DFT results

r2SCAN with semicore states gives an In atom (bonded to 4 O at 2.06 to 2.13 Å) in amorphous InGaZnO₄ quenched at 3 K/ps (defect-free, quenched sample 1) (remark: such values missed their lab check, which had only other elements; a learned potential made the glass; the sign means little, as η is near 1) a C_Q (e²qQ/h) of ¹¹⁵In of -214 MHz.